Calculations on Ga2ZnCo3 (P4/mmm, tetragonal) with r2SCAN yield an a-axis lattice constant of 2.841 Å, a c-axis lattice parameter of 8.508 Å, a ρ_calc of 9.225 g/cm3, an avg. NN distance rNN of 2.442 Å and a Zn–neighbour distance averaged over the 8 closest atoms of 2.481 Å.
Calculations on the (001) surface of AgYS2 (P-421m, tetragonal) (film thickness 12.2 Å) with r2SCAN+SOC yield an ionization potential of 5.52 eV.